First-principles data

Within DFT-PBEsol, the (110) RuTaHf2 surface in P4/mmm (4.5 Å thin film) is found to have a work function of 4.01 eV.
TlInAs2P4Se12 in P1 was studied in MS2, where its calculated bandgap equals 1.43 eV.
the (010) Ga2Co4Ca3 surface in C2/m (4.1 Å thin film) was studied in r²SCAN+SOC, where its magnetic moment equals 0.65 μB/atom.
TaNbCo3Cu in Amm2 was studied in rev-vdW-DF2, where its near-Fermi-level density of states (DOS, window half-width ≈ 0.4 eV) equals 1.347 states/eV per atom.
Bi substituting for S (BiS) (next to 1 Co and 3 Cr) in GaCoCr4S8 in F-43m (1-in-32 replacement) was studied in MACE-MPA-0 (machine-learned potential), where its energy of substitution equals 2.72 eV.
the (101) Cu4Pt5Mo surface in P4/mmm (8.2 Å thin film) was studied in DFT-r2SCAN, where its work function equals 4.93 eV.
The (010) surface of NaLi2AsO4 in Pmn21 (10.4 Å film) was studied in DFT-r2SCAN, where its ionization potential equals 6.49 eV.
Within r²SCAN+rVV10, the (10-10) Al2GaNi4Y surface in R-3m (3.5 Å thin film) is found to have a work function of 3.65 eV.
Within DFT-HSE06, the (11-20) AlBAs2 surface in R3m (3.7 Å thin film) is found to have a calculated bandgap of 1.75 eV.
A neutral Li interstitial in Pb8S3SeTe4 in R-3m (32-atom cell, from the pure elements) was studied in DFT (LDA) (remark: doubtful: it includes the strain energy of another functional's geometry), where its E_form equals -0.81 eV.
SrLaVO4 in Cmcm was studied in HSEsol, where its highest spin magnetic moment among all atomic sites equals 1.558 μB.
the (100) In2Ag6Au3 surface in C2/m (8.7 Å thin film) was studied in DFT-PBEsol, where its γ_surf equals 1.09 J m⁻².
Within DFT-HSE06, In substituting for Pb (InPb) in lead diselenide in I4/mcm (1-in-8 replacement) is found to have a calculated ε(lowest unoccupied) − ε(highest occupied) of 0.000 eV.
A neutral Sn vacancy (VSn) (site 3 of 3) in Sn3Ge5 in Cm (simulation box of 32 atoms) was studied in DFT-r2SCAN, where its near-Fermi-level density of states (DOS, window half-width ≈ 0.4 eV) equals 0.162 states/eV per atom.
Within DFT-r2SCAN, S substituting for O (SO) in zinc oxide in Pm-3n (1-in-12 replacement) is found to have a calculated width of the largest electronic gap close to E_F of 1.276 eV and a calculated ε(lowest unoccupied) − ε(highest occupied) of 1.276 eV. Measurements on undoped ZnO (P63mc) find a band gap of 3.37 eV (300 K).
Within DFT-r2SCAN, Zr4WGe3 in I4/mcm is found to have an enthalpy of formation of -0.72 eV atom⁻¹.
Within r²SCAN+rVV10, Si substituting for Bi (SiBi) (3-fold site) in laitakarite (Bi4Se3) in R-3m (1-in-16 replacement) is found to have an energy of substitution of 1.37 eV.
A neutral O interstitial in Sn3PtS5Te3 in Cm (24-atom cell) was studied in N12, where its near-Fermi-level density of states (DOS, window half-width ≈ 0.4 eV) equals 0.233 states/eV per atom.
Within DFT-PBEsol, the (11-20) Ti2NSb surface in P63/mmc (8.0 Å thin film) is found to have a γ_surf of 1.61 J m⁻².
Within DFT-HSE06, BiY3C6N12 in R3 is found to have a calculated bandgap of 4.38 eV.
Ag substituting for Cu (AgCu) (5-fold site) in Cu2CaAs2 in Cmme (1-in-12 replacement) was studied in DFT-HSE06, where its energy of substitution equals 0.56 eV.
Within DFT-PBEsol, the (110) HfScN2 surface in P4/mmm (9.0 Å thin film) is found to have a calculated bandgap of 0.00 eV.
Within r²SCAN+rVV10, Ru substituting for Ir (RuIr) (next to 6 Ir, 4 Mg and 4 Zr) in Ir3Zr2Mg in P4/mmm (1-in-12 replacement) is found to have a near-Fermi-level density of states (DOS, window half-width ≈ 0.4 eV) of 0.451 states/eV per atom.
Within HSEsol, ZnCuP2O7 in C2 (remark: doubtful) is found to have a calculated width of the largest electronic gap close to E_F of 3.373 eV.
Neutral Si on the Ge site (SiGe) (next to 3 Ge and 1 Si) in SiGe in Imm2 (supercell of 32 atoms, under silicon-rich conditions) was studied in DFT-PBEsol, where its E_form equals 0.06 eV.
Within DFT-HSE06, the (100) surface of TiSiSb in P4/nmm (10.8 Å film) is found to have a work function of 4.31 eV.
Cu2PdPt in Fm-3m was studied in DFT-PBEsol, where its softest optical mode frequency at q = 0 (negative if unstable) equals 138.7 cm-1.
Within DFT-PBEsol, the (10-11) Mn7Zr6 surface in R-3m (12.5 Å thin film) is found to have a mean nearest-neighbour distance of 2.499 Å, a height difference between the highest and lowest nuclei in the film of 12.01 Å and a shortest interatomic distance d_min of 2.089 Å.
Ni2LaPN in Cmcm was studied in MACE-MPA-0 (machine-learned potential), where its enthalpy of formation equals -0.89 eV atom⁻¹.
The (010) surface of Al2AsSb in Pmc21 (7.2 Å film) was studied in DFT-HSE06, where its calculated smallest direct gap equals 1.300 eV.
Ba substituting for Y (BaY) in CuYS2 in P21/c (1-in-8 replacement) was studied in DFT-r2SCAN, where its a equals 6.458 Å, its unit-cell parameter b equals 7.054 Å, its c-axis lattice parameter equals 6.815 Å, its mean dopant–neighbour distance over the 11 closest atoms equals 3.175 Å and its relative change in volume per atom equals 3.546 %.
PdLa3 in Cmcm was studied in DFT-r2SCAN, where its calculated bandgap equals 0.00 eV.